At the DFT-PBEsol level, HfMn$_{2}$Ga$_{5}$ [I4/mmm, #139] (spins antiparallel between neighbouring (100) planes) shows a near-Fermi-level density of states (DOS, window half-width ≈ 0.4 eV) of 0.693 states/eV per atom, a maximum site-projected spin moment of 2.332 μB and an energy referenced to the solution from a ferromagnetic initial guess of 233.6 meV per Mn atom.

According to DFT-r2SCAN, Hf$_{3}$TiRh$_{4}$Ge$_{4}$ [Pm, #6] has a near-Fermi-level density of states (DOS, window half-width ≈ 0.4 eV) of 0.618 states/eV per atom.

According to PBEsol+SOC, Cr$_{2}$NiCu [P4/mmm, #123] has a near-Fermi-level density of states (DOS, window half-width ≈ 0.4 eV) of 1.047 states/eV per atom, a maximum site-projected spin moment of 1.456 μB and a largest single-atom μ$_{orb}$ (magnitude) of 0.007 μB.

According to DFT-r2SCAN, IrCr2PO8 [Cmmm] (remark: doubtful) has a near-Fermi-level density of states (DOS, window half-width ≈ 0.4 eV) of 0.218 states/eV per atom, a degree of spin polarisation around E$_{F}$ of 86.47 % and a maximum site-projected spin moment of 2.604 μB.